DFT results

We ran r2SCAN on an O atom (bonded to 1 Ga and 2 Zn; 3.68 Å from the defect) at an O vacancy (charge +2; the missing O was bonded to 2 Ga and 1 Zn; nearest metals Ga at 2.3 Å, Zn at 2.6 Å, Ga at 3.0 Å, Ga at 3.4 Å and Zn at 3.4 Å) in amorphous InGaZnO4 (remark: not checked against measurements; a learned potential made the glass; without the cell's charged background, about 0.2 eV higher per unit of positive charge; with the core hole its sign may differ) and found that its initial-state ΔBE(O 1s) vs. the O mean in the defect-free film is 0.26 eV and its O 1s binding energy shift in the initial-state approximation, relative to the same atom without the defect is -0.12 eV.